DFT results

Task: estimate the PBE force theorem result for MnCoIrSi (F-43m) (transition: Curie).
Answer: force-theorem Weiss temperature 955 K, force-theorem magnon bandwidth 514 meV and spin-wave stiffness D from the magnetic force theorem 656 meV Å²

Q: What does r2SCAN meta-GGA give for Mn2P (Pnma) (remark: the magnetic order is undecided)?
A: The maximum local magnetic moment is 3.14 μB, the saturation magnetic polarisation Js is 1.65 T, the modulus of the electron spin polarization P(EF) is 45 % and the energy gain of the FM state over the most stable alternative spin configuration is 4 meV per magnetic atom.
Experiment gives Mn2P (hexagonal, P-62m) an ordered moment of 1.68 μB (for Mn, 4.2 K, Mn II site).